r²SCAN+D3(BJ)-ATM predicts that a two-dimensional crystal of CuC<sub>2</sub>NH<sub>2</sub>Br has a CBM depth below vacuum of 3.7 eV.
PET-OMat-S (machine-learned potential) predicts that Au<sub>Sc</sub> (8-fold site) in hexagonal Sc<sub>5</sub>Ge<sub>3</sub> (P6<sub>3</sub>/mcm) (1 out of 20) has a substitution energy of 1.4 eV.